Hf<sub>4</sub>In<sub>5</sub>Al (P4/m) was studied in r2SCAN, from the Fermi surface, where its mean plasma frequency equals 3.70 eV.
Within r2SCAN+rVV10, from the Fermi surface, HfTa<sub>2</sub>Te<sub>6</sub> (C2/m) is found to have a mean plasma frequency of 2.01 eV.
NbNiSi (Pnma) was studied in r2SCAN, from the Fermi surface, where its mean plasma frequency equals 2.61 eV.
AuNb2Se6 (C2/m) was studied in r2SCAN+rVV10, from the Fermi surface, where its mean plasma frequency equals 2.18 eV.
hexagonal Ni<sub>3</sub>N was studied in r2SCAN, from the Fermi surface, where its mean plasma frequency equals 3.03 eV.
InZr<sub>3</sub>N<sub>2</sub> (P6<sub>3</sub>/mmc) was studied in r2SCAN, from the Fermi surface, where its mean plasma frequency equals 2.67 eV.
Zr<sub>5</sub>BSb<sub>3</sub> (P6<sub>3</sub>/mcm) was studied in r2SCAN, from the Fermi surface, where its mean plasma frequency equals 2.43 eV.
Within r2SCAN, from the Fermi surface, ScAg2In (Fm-3m) is found to have a mean plasma frequency of 4.74 eV.
Sr<sub>2</sub>Au<sub>2</sub>Sn (Immm) was studied in r2SCAN+rVV10, from the Fermi surface, where its mean plasma frequency equals 3.66 eV.
Ti<sub>2</sub>Si<sub>3</sub> (Fmmm) was studied in r2SCAN, from the Fermi surface, where its mean plasma frequency equals 2.34 eV.
B19 MgCd was studied in r2SCAN+rVV10, from the Fermi surface, where its mean plasma frequency equals 6.71 eV.
Hf<sub>4</sub>TiN<sub>4</sub> (I4/m) was studied in r2SCAN, from the Fermi surface, where its mean plasma frequency equals 3.62 eV.
Within r2SCAN+D4, from the Fermi surface, GeTe<sub>2</sub> (P-3m1) is found to have a mean plasma frequency of 8.10 eV.
Within r2SCAN, from the Fermi surface, CaGa<sub>2</sub>Al<sub>2</sub> (I4/mmm) is found to have a mean plasma frequency of 4.58 eV.
Li<sub>2</sub>Pd<sub>2</sub>Ge (R-3m) was studied in r2SCAN, from the Fermi surface, where its mean plasma frequency equals 6.42 eV.
Within r2SCAN+rVV10, from the Fermi surface, K<sub>3</sub>Hg<sub>4</sub>F<sub>12</sub> (Pm) is found to have a mean plasma frequency of 1.77 eV.